Computed values

compound & symmetry & case & theory & result & measured \\
\hline
2H-tungsten sulfide selenide & - & - & r2SCAN+rVV10 & ρ 8.45 g/cm3; formation energy with respect to competing phases 7 meV atom⁻¹; E$_{coh}$ 5.48 eV per atom & - \\
tantalum diarsenide & C2/m, #12 & - & r2SCAN+rVV10 & ρ 10.24 g/cm3; formation energy with respect to competing phases -123 meV atom⁻¹; E$_{coh}$ 5.38 eV per atom; density of states at the Fermi level 0.07 per eV per atom & density 10.34 g/cm³ (NbAs2 type, X-ray density, X-ray diffraction) \\
CoGe & Pnma & no spin & r2SCAN meta-GGA & ρ 8.52 g/cm3; E$_{coh}$ 4.35 eV per atom; density of states at the Fermi level 0.729 per eV per atom & CoGe (Ni3Sn4 type, C2/m): density 8.24 g/cm³ (pycnometric) \\
MgIn2P12N22 & Pm & - & HSE06 hybrid DFT & ρ 3.90 g/cm3; formation energy with respect to competing phases 68 meV atom⁻¹ & - \\